First-principles data

- PdCuIn4 (space group P4/mmm): DFT-PBEsol lowest optical phonon at the zone centre (negative if imaginary) 76.51 cm⁻¹, resistivity from phonons at 300 K (in the basal plane) 5.969 μΩ cm, resistivity from phonons at 300 K (along c) 6.899 μΩ cm, electron-phonon coupling constant λ 0.310, electrons' mean free path at 300 K 17.18 nm
- LiIrS2 (space group R-3m, rhombohedral): MACE-MPA-0 (machine-learned potential) lowest optical phonon at the zone centre (negative if imaginary) 98.79 cm⁻¹
- Rb2Te5 (space group C2/m, monoclinic): DFT-PBEsol lowest optical phonon at the zone centre (negative if imaginary) 42.38 cm⁻¹
- ScAl3N4 (space group R3m), +0.75% biaxial strain in the (0001) plane: DFT-r2SCAN lowest optical phonon at the zone centre (negative if imaginary) 102.4 cm⁻¹, mean electronic relative permittivity 4.926, long-wavelength refractive index (mean over directions) 2.220, birefringence (extraordinary less ordinary index) -0.057
- ordered Sn0.6Si0.4 (space group Imm2, orthorhombic): DFT-HSE06 lowest optical phonon at the zone centre (negative if imaginary) 41.15 cm⁻¹
- LaPd4Zn (space group Cmmm, orthorhombic), -4.5% isotropic strain within the (100) plane: HISS lowest optical phonon at the zone centre (negative if imaginary) 46.99 cm⁻¹
- Al3PAs2 (space group P6_3mc, hexagonal), under uniaxial strain of -2% in the [1-100] direction: DFT-PBEsol lowest optical phonon at the zone centre (negative if imaginary) 43.40 cm⁻¹, mean lattice thermal conductivity at 300 K 37.12 W/(m K), lattice thermal conductivity across the c axis at 300 K 41.53 W/(m K), lattice thermal conductivity along the c axis at 300 K 28.30 W/(m K), mean lattice thermal conductivity at 300 K with a single isotope of each element 37.12 W/(m K)
- Hf2Sn (space group I4/mmm, tetragonal): DFT-r2SCAN lowest optical phonon at the zone centre (negative if imaginary) 145.4 cm⁻¹, resistivity from phonons at 300 K (in the basal plane) 50.20 μΩ cm, resistivity from phonons at 300 K (along c) 24.50 μΩ cm, electron-phonon coupling constant λ 0.241, electrons' mean free path at 300 K 10.88 nm
- ordered Hf0.75Zr0.25 (space group Cmmm, orthorhombic): DFT-PBEsol lowest optical phonon at the zone centre (negative if imaginary) 52.40 cm⁻¹, electron-phonon coupling constant λ 1.112, electrons' mean free path at 300 K 2.179 nm
- ScY2AlN4 (space group P2/m, monoclinic): PET-OMAD-S (machine-learned potential) lowest optical phonon at the zone centre (negative if imaginary) -42.37 cm⁻¹
- Ga4NAs3 (space group Pmm2, orthorhombic): PET-OMat-S (machine-learned potential) lowest optical phonon at the zone centre (negative if imaginary) 61.25 cm⁻¹
- Au2Cu3 (space group I4/mmm), at 3 GPa: DFT-HSE06 lowest optical phonon at the zone centre (negative if imaginary) 82.01 cm⁻¹
- SnSc2Te4 (space group R-3m, rhombohedral): rVV10 lowest optical phonon at the zone centre (negative if imaginary) 39.44 cm⁻¹
- Y6AlGaN2 (space group Fm-3m, cubic): DFT-HSE06 lowest optical phonon at the zone centre (negative if imaginary) 51.30 cm⁻¹
- BaBi2O4 (space group C2/m), at 4.5 GPa: rVV10 lowest optical phonon at the zone centre (negative if imaginary) 43.96 cm⁻¹
- Fr2MoAgCl6 (space group Fm-3m, cubic), lattice fixed to that of Fr2MoAgBr6: DFT-HSE06 lowest optical phonon at the zone centre (negative if imaginary) -42.11 cm⁻¹